Relaxed structures from a DFT study of the recoil ejection of F from the surface of Si(110), with one H on each top Si atom, then modified (added HF: 0.8 per nm²)

They can include metastable forms, forms that only their symmetry keeps from distorting, and reference structures, such as a clean host or a free molecule. Many lattices were held, and may come from another functional. Learned potentials proposed many of the starting structures, and made any amorphous part.

A slab (1 F, 25 H and 60 Si atoms), relaxed in r2SCAN with the first 24 atoms held:
86
Lattice="11.531 0 0 0 10.8715 0 0 0 25.4" pbc="T T F"
H 0 0.874 2
H 3.844 0.874 2
H 7.687 0.874 2
H 1.922 3.203 2
H 5.766 3.203 2
H 9.609 3.203 2
H 0 6.309 2
H 3.844 6.309 2
H 7.687 6.309 2
H 1.922 8.639 2
H 5.766 8.639 2
H 9.609 8.639 2
Si 0 0 3.214
Si 3.844 0 3.214
Si 7.687 0 3.214
Si 1.922 4.077 3.214
Si 5.766 4.077 3.214
Si 9.609 4.077 3.214
Si 0 5.436 3.214
Si 3.844 5.436 3.214
Si 7.687 5.436 3.214
Si 1.922 9.513 3.214
Si 5.766 9.513 3.214
Si 9.609 9.513 3.214
Si 3.849 1.357 5.127
Si 7.688 1.358 5.129
Si 11.53 1.357 5.128
Si 1.924 2.71 5.113
Si 5.767 2.72 5.129
Si 9.609 2.718 5.129
Si 0 6.794 5.133
Si 3.847 6.795 5.133
Si 7.689 6.793 5.129
Si 1.924 8.15 5.125
Si 5.769 8.154 5.128
Si 9.608 8.154 5.128
Si 1.922 4.079 7.014
Si 5.766 4.083 7.048
Si 9.612 4.076 7.05
Si 1.923 9.508 7.044
Si -0.001 10.862 7.043
Si 3.849 10.861 7.041
Si 7.692 0.008 7.055
Si 0.001 5.435 7.056
Si 3.842 5.436 7.057
Si 7.691 5.438 7.053
Si 5.775 9.51 7.05
Si 9.607 9.508 7.051
Si 1.925 2.666 8.876
Si 3.859 1.342 8.962
Si 11.523 1.341 8.965
Si 7.689 1.384 8.969
Si 5.756 2.731 8.97
Si 9.624 2.726 8.973
Si 0.011 6.789 8.982
Si 3.834 6.79 8.984
Si 7.689 6.789 8.981
Si 5.764 8.15 8.973
Si 9.614 8.149 8.974
Si 1.924 8.157 8.967
H 1.925 3.576 10.065
Si 7.689 0.012 10.865
Si 5.739 4.086 10.891
Si 9.635 4.082 10.892
Si 7.688 5.402 10.881
Si 1.922 9.513 10.882
Si 5.774 9.536 10.874
Si 9.602 9.534 10.876
Si 0.004 10.858 10.884
Si 3.84 10.859 10.88
Si 3.94 5.601 11.016
Si 11.43 5.599 11.01
Si 1.915 4.881 12.018
H 4.395 6.632 11.998
H 10.983 6.63 11.997
H 0.011 0.87 12.087
H 3.836 0.87 12.084
H 7.691 0.872 12.086
H 5.754 3.206 12.096
H 9.625 3.204 12.099
H 7.691 6.269 12.096
H 1.924 8.632 12.088
H 5.801 8.692 12.103
H 9.577 8.69 12.104
H 1.925 3.428 12.324
F 1.882 5.619 13.464
